First-principles data

* α-SnO in P4/nmm, N on O's site next to interstitial H, charge 0: DFT (r2SCAN) (remark: such values missed their lab check, which had only other elements) initial-state ΔBE(Sn 3d) vs. defect-free crystal (single atom at r = 2.2 Å from defect center) -0.19 eV, initial-state ΔBE(Sn 3d) vs. defect-free crystal (single atom at r = 2.4 Å from defect center) -0.13 eV, initial-state Sn 3d BE shift vs. pristine bulk (one atom at 2.5 Å from the defect center, lower-valued of 2 distinct environments there) -0.13 eV, initial-state chemical shift of the tin 3d binding energy, referenced to the perfect lattice, for the atom with the higher value of 2 distinct kinds lying 2.5 Å from the centre of the defect 0.27 eV, initial-state Sn 3d core-level binding-energy shift relative to the perfect crystal, averaged over 2 atoms 3.7 Å from the defect center 0.03 eV